First-principles data

Calculations on substitutional Mn on the Co site at the coincidence-site interface of Si-terminated CoSi2(111) and Ta-terminated WC-structured TaN(0001) (substituting on the most open Co site, one solute atom per 0.86 nm², matched at 7:12 surface cells, rotated by 10.9°, TaN strained by -2.2% and -2.2%) with DFT (r2SCAN) (remark: not checked against measurements; an idealized interface, with no sites tried inside the TaN) yield a segregation energy from a substitutional site in bulk CoSi2 (negative if bound) of -0.79 eV.
With DFT (r2SCAN), we obtain for substitutional Mo on the Si sublattice at the Σ5 (310)/[001] STGB in fluorite CoSi2 (one solute atom per 0.89 nm²) (remark: not checked against measurements; the solute relaxes over 1 Å off that site) a segregation energy from a substitutional site in bulk CoSi2 (negative if bound) (most stable site) of -0.90 eV.
With DFT (r2SCAN), we obtain for Al on a Si site at the Si-terminated CoSi2(111)/N-terminated wurtzite AlN(000-1) coincidence interface (one solute atom per 1.10 nm², matched at 9:13 surface cells, rotated by 13.9°, AlN strained by 0.7% and 0.7%) (remark: not checked against measurements; an idealized interface, with no sites tried inside the AlN) a segregation energy from a substitutional site in bulk CoSi2 (negative if bound) (most stable site) of -1.00 eV.